{"formula": "Ti2HgSn", "sg": "Pmmm", "case": "(110) surface, 9.7 Å film", "xc": "PET-OMat-S (machine-learned potential)", "surface energy [J/m²]": 0.9}
{"formula": "Mg2ZnO3", "sg": "#164", "case": "Li_Mg center, biaxially strained by +1.2% in the (0001) plane ({111} in cubic notation), substituted fraction 1/8", "xc": "LAK", "remark": "doubtful: it includes the strain energy of another functional's geometry", "substitution energy [eV]": 3.3}
{"formula": "(010) Ge2STe surface", "sg": "#8", "case": "8.1 Å thick film", "xc": "HSE06@PBE", "theoretical smallest direct gap [eV]": 1.611}
{"formula": "RhIrO4", "sg": "Cmmm", "xc": "MACE-MPA-0 (machine-learned potential)", "energy of formation [eV per atom]": -1.0}
{"formula": "Si3N4", "case": "(0001) film, about 7 Å thick, with As for the outermost N", "xc": "LDA", "mean distance to the nearest neighbour [Å]": 1.779, "height between the outermost atoms [Å]": 8.223, "distance from a replaced site to the nearest atom of the rest of the film [Å]": 2.788}
{"formula": "SnPbGe2", "sg": "#6", "xc": "r2SCAN", "energy of formation [eV per atom]": 0.2}
{"formula": "Pt3NiAl6", "sg": "#156", "xc": "PET-OMat-S (machine-learned potential)", "volume [Å³ per atom]": 16}
{"formula": "TiPtSi", "sg": "#216", "case": "V_Pt⁰ center, vs. pure elements, 24 atoms/cell", "xc": "r2SCAN", "remark": "doubtful: it includes the strain energy of another functional's geometry", "defect formation energy [eV]": 4.0}
{"formula": "SrEuSi3Ge", "sg": "#44", "xc": "PBEsol", "net moment [μB per atom]": 1.1}
{"formula": "ε-gallium telluride", "case": "P_Te center (site 1 of 2), site fraction 1/16", "xc": "r²SCAN+D3(BJ)", "remark": "doubtful: the moment doesn't fit the electron count, so bands are partly filled on this k-mesh", "net spin moment of the cell [μB]": 0.557, "largest spin moment on one atom [μB]": 0.047}
{"formula": "PdTa2S3TeSe2", "case": "nanosheet", "xc": "MACE-MPA-0 (machine-learned potential)", "energy of formation [eV per atom]": -0.7}
{"formula": "GaAlN2", "sg": "#8", "xc": "PBE", "theoretical widest gap near the Fermi level [eV]": 2.966, "theoretical gap between filled and empty levels [eV]": 2.966}
{"formula": "chalcopyrite CuGaSe2", "sg": "I-42d", "xc": "LDA", "energy of formation [eV per atom]": -0.5, "lab value": "formation enthalpy -316.6 kJ/mol"}
{"formula": "In3AlP3As", "sg": "#8", "xc": "GFN1-xTB (tight binding)", "volume [Å³ per atom]": 25}
{"formula": "chromium monosilicide", "sg": "#198", "case": "V_Cr⁰ center, supercell of 32 atoms, under silicon-rich conditions", "xc": "SevenNet-0 (machine-learned potential)", "defect formation energy [eV]": 0.5}
{"formula": "Li2TaNbO6", "sg": "#146", "xc": "HSEsol", "theoretical widest gap near the Fermi level [eV]": 5.007, "theoretical gap between filled and empty levels [eV]": 5.007}
{"formula": "Ba2Zr6BCl17", "sg": "#87", "case": "S_Cl center (site 4 of 4), site fraction 1/17", "xc": "PBEsol", "theoretical gap between filled and empty levels [eV]": 0.000}
{"formula": "(010) LuRuB4 surface", "sg": "#55", "case": "11.4 Å thick film", "xc": "MACE-MPA-0 (machine-learned potential)", "surface energy [J/m²]": 2.6}
{"formula": "ThMn2Ge2", "sg": "#139", "xc": "PBEsol", "energy of formation [eV per atom]": -0.5}
{"formula": "GeSi3O8", "sg": "#81", "case": "Sb_Si center (site 2 of 2), site fraction 1/6", "xc": "HSE06@PBE", "theoretical widest gap near the Fermi level [eV]": 3.323, "theoretical gap between filled and empty levels [eV]": 1.386, "net spin moment of the cell [μB]": 1, "largest spin moment on one atom [μB]": 0.194}
{"formula": "full-Heusler TaFe2Al", "sg": "Fm-3m", "case": "Mn substituting for Fe, 1 in 16", "xc": "PBEsol", "lattice constant a [Å]": 5.849, "mean distance from the doped site to its 8 nearest neighbours [Å]": 2.529, "change in volume per atom [%]": 0.121}
{"formula": "cadmium hafnate", "sg": "#12", "xc": "PW91", "remark": "doubtful: it includes the strain energy of another functional's geometry", "energy of formation [eV per atom]": -2.5}
{"formula": "(10-10) 4H-silicon carbide surface", "sg": "#186", "case": "5.4 Å thick hydrogen-passivated film", "xc": "LDA", "electron affinity [eV]": 2.1}
{"formula": "fcc titanium", "xc": "PBEsol", "density of states within about 0.4 eV of the Fermi level [states/eV per atom]": 1.625}
{"formula": "CoNiAl", "sg": "#156", "xc": "EAM (force field)", "volume [Å³ per atom]": 12}
{"formula": "Pb2SnCd2S5", "sg": "R3m", "case": "(11-20) surface, 4.0 Å film", "xc": "LDA", "theoretical band gap [eV]": 1.8}
{"formula": "TiSnS3Se", "sg": "#156", "case": "O_i⁰ center, vs. pure elements, 24 atoms/cell", "xc": "PBE+D3(BJ)", "defect formation energy [eV]": -1.3}
{"formula": "WTeMoO9", "sg": "Amm2", "xc": "PET-OMAD-S (machine-learned potential)", "remark": "doubtful: the cell and its end members may not have kept one structure", "energy of mixing from W2MoO9 and Te2MoO9 in the Cmmm structure [meV/atom]": -7.864}
{"formula": "Mn3Co3As2P", "sg": "#174", "xc": "PBE", "density of states within about 0.4 eV of the Fermi level [states/eV per atom]": 0.633, "spin polarisation near the Fermi level [%]": -36.21, "largest spin moment on one atom [μB]": 3.002, "energy of mixing from MnCoP and MnCoAs in the P-62m structure [meV/atom]": 5.854}
{"formula": "(010) ScCu3In2O6 surface", "sg": "#12", "case": "4.9 Å thick film", "xc": "r²SCAN+D3(BJ)-ATM", "surface energy [J/m²]": 1.3}
{"formula": "MnCoB2", "sg": "Pmn21", "case": "(100) surface, 7.6 Å film", "xc": "SevenNet-l3i5 (machine-learned potential)", "surface energy [J/m²]": 2.6}
{"formula": "(10-10) wurtzite indium phosphide surface", "case": "7.2 Å thick film", "xc": "HSE06", "ionization potential [eV]": 5.6, "lab value": "InP (F-43m): ionisation energy 5.7 eV (sum of gap and electron affinity)"}